DFT results

Compound  Space group  Case  Method  Remark  Substitution energy [eV]
Ca2Pt7GaP3  F222  antimony incorporated on the phosphorus sublattice (Sb_{P}) (4-fold site), sublattice concentration 1/12  HSE06  -  1.65
Pt3Se4  I4_1/amd  nickel incorporated on the platinum sublattice (Ni_{Pt}) (6-fold site), sublattice concentration 1/12  TM  doubtful: it includes the strain energy of another functional's geometry  -0.13